| formula | symmetry | system | method | remark | result | experimental value |
|---|---|---|---|---|---|---|
| Au₃Sn₂Si₃P₆ | I-43m, no. 217 | - | r²SCAN+rVV10 | - | enthalpy of formation -0.17 eV/atom | - |
| TiSnF₆ | P1, no. 1 | - | r2SCAN | without LO-TO splitting | highest optical phonon frequency at Γ 694 1/cm | - |
| MgAl₂SiN₄ | Pmn2₁, no. 31 | - | r²SCAN+rVV10 | - | calculated energy band gap 4.93 eV | - |
| LaYTe₄S₂ | Amm2, no. 38 | - | r²SCAN+rVV10 | - | atomic volume 27.7 Å³ per atom | - |
| Ta₃C₂N | P6₃/mmc, no. 194 | - | r2SCAN | - | crystallographic density D_x 14.51 g/cm³; ΔE vs. competing phases 107 meV per atom; atomization energy per atom 8.12 eV/atom; density of states at the Fermi energy 0.36 per eV per atom | - |
| ZnGa₄As₄S | Cm, no. 8 | - | r2SCAN | - | crystallographic density D_x 5.06 g/cm³; ΔE vs. competing phases 35 meV per atom; atomization energy per atom 3.25 eV/atom | - |
| Mn₃Fe | Pm-3n, no. 223 | - | r2SCAN | - | modulus of elasticity in shear 61 GPa; E-modulus 145 GPa | - |
| W2O3 | R-3c | - | r²SCAN+U | - | crystallographic density D_x 11.84 g/cm³ | - |
| chalcopyrite CuGaS2 | I-42d | (101) surface | r2SCAN | - | γ_surf 0.59 J/m^2 | - |
| PrNdTe2 | P4/mmm | - | r²SCAN+rVV10 | - | atomic volume 32.1 Å³ per atom | - |
| TiO2-II | Pbcn | temperature: 300, bands: hse06, carriers: holes, doping: 19 | strained cells' levels (r²SCAN, without spin-orbit coupling) | - | DP constant for holes 2.3 eV | - |
| CsHgScTe3 | Cmcm | temperature: 300, bands: hse06, carriers: holes, doping: 19 | strained cells' stresses (r²SCAN) | - | longitudinal modulus used as AMSET input 40 GPa | - |
| CdZnMn2O4 | I-4 | - | r²SCAN+U | - | magnetization M 0.00 μB/atom | - |
| Zr₄Mo | I4/m, no. 87 | - | r2SCAN | - | atomic volume 21.5 Å³ per atom | - |
| Sn3W2O9 | P-1 | (-111) surface | r2SCAN | - | γ_surf 0.30 J/m^2 | - |
| MgRh₃Zn₂ | P-3m1, no. 164 | - | PBEsol | - | atomic volume 13.6 Å³ per atom | - |
| gadolinium aluminum garnet (GdAG) | - | - | r2SCAN | - | calculated energy band gap 4.81 eV | optical gap 5.87 eV (garnet, UV/vis absorption) |
| SrPbCu₄O₄ | P-1, no. 2 | temperature: 300 | r²SCAN+U | - | c-axis lattice thermal conductivity at 300 K from the Boltzmann transport equation with r2SCAN+U 0.90 W/(m·K) | - |
| Mg2C | P42/mnm | - | r2SCAN | - | enthalpy of formation 0.17 eV/atom | - |
| YTh₃C₂As₂ | C2, no. 5 | - | r2SCAN | - | magnetization M 0.00 μB/atom | - |
| CaEuB12O8N8 | C2 | temperature: 300 | Boltzmann equation in r²SCAN | without scattering by spins | κ_l,avg (300 K, phonon BTE, r2SCAN) 7.91 W/(m·K); lowest directional κ_L at 300 K (r2SCAN) 1.95 W/(m·K); lattice thermal conductivity anisotropy κ_max/κ_min at 300 K (r2SCAN) 8.8 | - |
| SmBiAl₂Mo₂O₁₂ | P-3, no. 147 | - | r²SCAN+U | - | compression modulus 158 GPa | - |
| copper(I) perrhenate | I-4, no. 82 | - | r²SCAN+U | - | magnetization M 0.00 μB/atom | - |
| Cu₃PSe₂S₂ | Pmn2₁, no. 31 | - | r²SCAN+rVV10 | - | enthalpy of formation -0.27 eV/atom | - |